First-principles data

At the r2SCAN level, Mn at the Σ5 (210)[001] symmetric tilt grain boundary in fcc Cu (substituting on the most compressed Cu site, one solute atom per 0.86 nm²) (remark: this method missed its lab check) shows a segregation energy from a substitutional site in bulk Cu (negative if bound) of 0.03 eV.